NaSr<sub>2</sub>O<sub>6</sub>I (R-3, No. 148) by LDA => minimum optical phonon frequency ω<sub>min</sub> at the Γ point (imaginary modes negative) 53.46 cm-1
Ti<sub>2</sub>WNbC<sub>4</sub> (P4mm, No. 99) by PET-MAD-S 1.6 (machine-learned potential) => minimum optical phonon frequency ω<sub>min</sub> at the Γ point (imaginary modes negative) 93.82 cm-1
Ir<sub>2</sub>PdGa<sub>3</sub> (P4/mmm, No. 123) by PET-OMat-S (machine-learned potential) => minimum optical phonon frequency ω<sub>min</sub> at the Γ point (imaginary modes negative) 46.64 cm-1
BaAu2GaGe (I-4m2), -2.25% biaxial strain in the (110) plane, other dimensions held by PBEsol => minimum optical phonon frequency ω<sub>min</sub> at the Γ point (imaginary modes negative) 57.24 cm-1
TaFe<sub>2</sub>In (Fm-3m, No. 225) by HSE12s => minimum optical phonon frequency ω<sub>min</sub> at the Γ point (imaginary modes negative) 161.1 cm-1
CuSc2O (R3m), +3% biaxial strain in the (0001) plane by PBEsol => minimum optical phonon frequency ω<sub>min</sub> at the Γ point (imaginary modes negative) 142.4 cm-1
BaZnO<sub>2</sub> (barium zinc oxide) (P3<sub>1</sub>21, No. 152), -2.4% uniaxial strain along [0001] by r2SCAN => minimum optical phonon frequency ω<sub>min</sub> at the Γ point (imaginary modes negative) 79.00 cm-1, mean high-frequency relative permittivity 3.874, orientationally averaged refractive index in the long-wavelength limit 1.968, signed birefringence (n<sub>ε</sub> − n<sub>ω</sub>) 0.006
NO<sub>2</sub> (nitrogen(IV) oxide) (P-1, No. 2) by LDA => minimum optical phonon frequency ω<sub>min</sub> at the Γ point (imaginary modes negative) 96.17 cm-1